Calculated properties

When unstrained Al4C3 (D7_1, R-3m) is measured, a = 3.32, c = 24.95 Å. When unstrained Al4C3 (hexagonal, R-3m) is measured, the density is 2.99 g/cm³.
Task: estimate the DFT-r2SCAN result for rhombohedral Al₄C₃ in No. 166 (+2% [112̄0] uniaxial strain).
Answer: unit cell dimension c 24.88 Å, mass per unit volume 2.954 g/cc, mean NN distance 1.960 Å, shortest bond length from Al to its first coordination sphere 1.914 Å, d_max from Al to its first coordination shell 2.195 Å and strain averaged over the two transverse directions -0.418 %

Q: What does DFT-PBEsol give for Pd₂SO in No. 69?
A: The bulk elastic modulus is 135 GPa.

Q: What does DFT-PBEsol give for Rb₂Sr₂AsSb in No. 99?
A: The elastic Debye temperature θD is 139.4 K.

Task: estimate the MGGAC result for Ta₂Nb₂CN₃ in No. 25.
Answer: D(E) averaged from about 0.2 eV below to about 0.2 eV above EF 0.418 states/eV per atom